DFT results

1. RuO(CH2CHCHCH2)* → RuO* + CH2CHCHCH2* on Ru(10-15): harmonic transition-state theory on rev-vdW-DF2 (remark: this method missed its lab check on barriers; a bond is so stretched that an adsorbate may be little more than its pieces; the path may not begin at the reactant's pose; no saddle, as the path falls straight to the products) log10 of the forward rate constant in s⁻¹ (200 °C) 10.5, log10 of the forward rate constant in s⁻¹ (300 °C) 10.8, log10 of the forward rate constant in s⁻¹ (400 °C) 11.0